Formula & Symmetry & System & Method & Remark & Result \\
\hline
SiO$_{2}$ film on the Si(110) substrate & - & Si atom (bonded to 1 H at 1.65 Å and 4 Si at 2.34 to 2.53 Å; bonded to the added H; 4.5 Å into the Si from the interface) at interstitial H (charge -1; 4.5 Å into the Si from the interface) in a stack & PBEsol ΔSCF on HSE06 geometries & atoms' shifts narrowly missed their lab check; one small model of the interface; the frozen core made Si's shifts 12% too large in test molecules & core-level Si 2p binding-energy shift (relative to the same atom without the defect) -0.46 eV; initial-state part of the Si 2p shift (relative to the same atom without the defect) -0.48 eV; final-state (screening) part of the Si 2p shift (relative to the same atom without the defect) 0.02 eV \\
Si(001)/SiO$_{2}$/Al$_{2}$O$_{3}$ stack & - & Si atom (bonded to 4 O at 1.58 to 1.63 Å; 2.1 Å into the amorphous SiO2 from the SiO2/Al2O3 interface nearest the channel's upper face) in a stack & HSE06 ΔSCF & atoms' shifts narrowly missed their lab check; one small model of the interface; the frozen core made Si's shifts 12% too large in test molecules; includes this model's interface dipole & core-level Si 2p binding-energy shift (relative to the mean line inside the Si) 3.77 eV \\
Si$_{4}$O$_{5}$N$_{2}$ film on the Si(001) substrate & - & Si atom (bonded to 3 O at 1.60 to 1.63 Å and 1 N at 1.70 Å; 3.0 Å from the defect's centre; 0.9 Å into the amorphous Si4O5N2 from the interface) at an N vacancy (charge -1; 3.0 Å into the amorphous Si4O5N2 from the interface) in a stack & r2SCAN ΔSCF on HSE06 geometries & atoms' shifts narrowly missed their lab check; one small model of the interface; atoms move off their sites; the frozen core made Si's shifts 12% too large in test molecules; includes this model's interface dipole & core-level Si 2p binding-energy shift (relative to the mean line inside the Si without the defect) 2.78 eV \\
SiO$_{2}$/strained-Si$_{0.75}$Ge$_{0.25}$(110) (in-plane lattice constant of Si) & - & Si atom (bonded to 1 H at 1.65 Å, 3 Si at 2.33 to 2.34 Å and 1 Ge at 2.56 Å; bonded to the added H; 8.5 Å into the Si0.75Ge0.25 from the interface) at interstitial H (charge -1; 8.5 Å into the Si0.75Ge0.25 from the interface) in a stack & HSE06 ΔSCF & atoms' shifts narrowly missed their lab check; one small model of the interface; the frozen core made Si's shifts 12% too large in test molecules & core-level Si 2p binding-energy shift (relative to the mean line inside the Si0.75Ge0.25 without the defect) -0.46 eV \\
low quartz (silicon dioxide) & - & Cu interstitial, charge +1, atom: Si with 4 O at 1.59 to 1.67 Å, 2.8 Å from the defect & HSE06 ΔSCF on r2SCAN geometries & such values missed their lab check; the frozen core may make Si's shifts 10 to 20% too large & core-level Si 2p binding-energy shift (relative to the perfect crystal) 1.26 eV \\
4H-silicon carbide & - & substitutional S impurity at the C site, 4H polytype, charge 0, on the C site with 4 Si at 1.88 to 1.90 Å, atom: Si with 3 C at 1.85 Å, 1 S at 2.49 Å and 3 Si at 2.51 to 2.53 Å, 2.5 Å from the defect & r2SCAN ΔSCF & such values missed their lab check; the frozen core may make Si's shifts 10 to 20% too large & core-level Si 2p binding-energy shift (relative to the same site in the perfect crystal) -1.07 eV; core-level Si 2p binding-energy shift (relative to the mean over Si's sites in the perfect crystal) -1.09 eV; initial-state part of the Si 2p shift (relative to the same site in the perfect crystal) -0.60 eV; final-state (screening) part of the Si 2p shift (relative to the same site in the perfect crystal) -0.47 eV \\
disilicon dinitride oxide & Cmc2$_{1}$ & O-site vacancy neighboring the H interstitial, charge -1, atom: Si with 1 H at 1.55 Å, 3 N at 1.79 to 2.02 Å and 1 Si at 2.45 Å, 1.2 Å from the defect & PBEsol ΔSCF on r2SCAN geometries & such values missed their lab check; the frozen core may make Si's shifts 10 to 20% too large & core-level Si 2p binding-energy shift (relative to the perfect crystal) -1.82 eV \\
diamond cubic Si & Fd-3m & Sb on Si's site next to a vacancy of Si, charge -1, atom: Si with 3 Si at 2.34 to 2.39 Å and 1 Sb at 2.83 Å, 2.3 Å from the defect & HSE06 ΔSCF on r2SCAN geometries & such values missed their lab check; the ground state's spin is unsure; one k-point can split like atoms by about 0.3 eV; the frozen core may make Si's shifts 10 to 20% too large & core-level Si 2p binding-energy shift (relative to the perfect crystal) -0.73 eV \\
SiO$_{2}$/4H-SiC(1-100) stack & - & Si atom (bonded to 4 C at 1.79 to 1.94 Å; 1.8 Å from the defect's centre; 1.1 Å into the 4H-SiC from the interface) at a C dangling bond (backed by three Si) (charge -1; 1.2 Å into the 4H-SiC from the interface) in a stack & PBEsol ΔSCF on HSE06 geometries & atoms' shifts narrowly missed their lab check; one small model of the interface; the frozen core made Si's shifts 12% too large in test molecules & core-level Si 2p binding-energy shift (relative to the same atom without the defect) -0.93 eV; initial-state part of the Si 2p shift (relative to the same atom without the defect) -0.89 eV; final-state (screening) part of the Si 2p shift (relative to the same atom without the defect) -0.04 eV \\
wurtzite aluminum nitride & - & substitutional Si impurity at the Al site neighboring a N-site vacancy, charge 0, atom: Si with 3 N at 1.82 to 1.85 Å, part of the defect & HSE06 ΔSCF on r2SCAN geometries & such values missed their lab check; the frozen core may make Si's shifts 10 to 20% too large & core-level Si 2p binding-energy shift (relative to Si on Al's site at charge +1) -2.23 eV \\
Si(001)/SiO$_{2}$/ZrO$_{2}$ stack & - & Si atom (bonded to 1 O at 1.64 Å and 3 Si at 2.33 to 2.44 Å; 0.6 Å into the Si from the Si/SiO2 interface at the channel's lower face) in a stack & HSE06 ΔSCF & atoms' shifts narrowly missed their lab check; one small model of the interface; the frozen core made Si's shifts 12% too large in test molecules & core-level Si 2p binding-energy shift (relative to the mean line inside the Si) 0.98 eV \\
diamond-cubic Ge & Fd-3m & P on Ge's site next to Si on Ge's site, at the measured lattice, charge +1, atom: Si with 1 P at 2.35 Å and 3 Ge at 2.42 Å, part of the defect & r2SCAN ΔSCF & such values missed their lab check; one k-point can split like atoms by about 0.3 eV; the frozen core may make Si's shifts 10 to 20% too large & core-level Si 2p binding-energy shift (relative to Si on Ge's site at charge 0) 0.66 eV; initial-state part of the Si 2p shift (relative to Si on Ge's site at charge 0) 0.65 eV; final-state (screening) part of the Si 2p shift (relative to Si on Ge's site at charge 0) 0.01 eV \\